Calculated properties

Task: estimate the PBEsol result for a K dopant on a Sr site (K_Sr) in cubic BaSrTiNbO6 (F-43m) (1 out of 4).
Answer: unit cell dimension a 7.978 Å, mean dopant–neighbour distance over the 12 closest atoms 2.875 Å and ΔV/V (per-atom volumes) -0.224 %

Q: What does HISS give for a Cd dopant on a Cu site (Cd_Cu) (site 2 of 3) in orthorhombic Ni4Cu3Al7 (Amm2) (16.7% Cd doping)?
A: The N(E) within ~0.4 eV of E_F is 0.190 states/eV per atom.

Q: What does PBEsol give for the (10-10) surface plane of rhombohedral AuSn2Sb (R-3m) (7.3 Å thick film)?
A: The work function Φ is 4.3 eV.

Task: estimate the PBEsol result for the neutral Ga vacancy (V_Ga) (3-fold site) in tetragonal MoGa3 (P4_2/mnm) (Ga-rich limit, 32-atom supercell).
Answer: defect formation energy 2.5 eV

Q: What does optB88-vdW give for a vanadium dopant on a Nb site in cubic NbNi5 (F-43m) (1 out of 4)?
A: The N(E) within ~0.4 eV of E_F is 0.981 states/eV per atom.

Q: What does r2SCAN give for a neutral Cu interstitial (Cu_i) in rhombohedral Ag2CuAl2 (R-3m) (35-site supercell, all Δμ = 0 relative to the elemental phases) (remark: doubtful: the cells may differ in a second way, such as a distortion that only some of them made, so their differences needn't come from the stated change)?
A: The defect formation energy is 0.5 eV.

Q: What does r2SCAN give for a Sn dopant on a Ge site (Sn_Ge) in tetragonal Mg2Ir5B2Ge (P4/mbm) (1 out of 4)?
A: The unit cell dimension a is 9.454 Å, the unit-cell parameter c is 2.936 Å, the mean dopant–neighbour distance over the 8 closest atoms is 2.652 Å and the ΔV/V (per-atom volumes) is 1.540 %.

Task: estimate the HSE06 result for the (10-10) surface plane of trigonal Ba6Pt2Au (P-31m) (13.7 Å thick film).
Answer: work function Φ 2.3 eV

Task: estimate the GAM result for As substituting for Mo in A15 Mo3Ge (Pm-3n) (1 in 24).
Answer: N(E) within ~0.4 eV of E_F 0.529 states/eV per atom

Q: What does WC give for the (11-20) surface plane of trigonal Sr2TeBr2 (P-3m1) (9.5 Å thick film)?
A: The calculated lowest direct band-gap energy E_dir is 2.831 eV.

Q: What does PBEsol give for the neutral Ba vacancy (V_Ba) in monoclinic BaAgI3 (C2/m) (30-site supercell, all Δμ = 0 relative to the elemental phases)?
A: The defect formation energy is 6.5 eV.

Q: What does HSE03 give for monoclinic Mg2C3 (magnesium sesquicarbide) (C2/m)?
A: The calculated lowest direct band-gap energy E_dir is 2.933 eV.

Q: What does r²SCAN+rVV10 give for the (110) surface plane of tetragonal Ti3FeRh2 (P4/mmm) (4.1 Å thick film)?
A: The calculated electronic band gap is 0.0 eV.

Task: estimate the PBEsol+DMFT result for the neutral Y vacancy (V_Y) (5-fold site) in monoclinic Y2FeC2 (C2/m) (supercell size: 30 atoms).
Answer: long-time d-shell moment in the paramagnet (maximum over sites) 0.936 Bohr magnetons and maximum short-time (τ = 0) d-shell moment 1.958 Bohr magnetons

Task: estimate the HSE06 result for a neutral interstitial F atom (F_i) in triclinic Cd2HgZnS4 (P1) (32-site supercell, all Δμ = 0 relative to the elemental phases) (remark: doubtful: it includes the strain energy of another functional's geometry).
Answer: defect formation energy -0.8 eV

Q: What does r2SCAN give for Ge substituting for C in Nb2AlC MAX phase (P63/mmc) (1 in 8)?
A: The unit cell dimension a is 3.151 Å, the unit-cell parameter c is 13.99 Å, the mean dopant–neighbour distance over the 6 closest atoms is 2.386 Å and the ΔV/V (per-atom volumes) is 3.393 %.